Calculated properties

DFT-PBEsol gives random vacancies on the Al sublattice of Al3Sc in Pm-3m, no. 221 (12.0 defects per 100 lattice sites, i.e. 16% of the Al sublattice) a DOS at E_F of 0.46 states/(eV atom).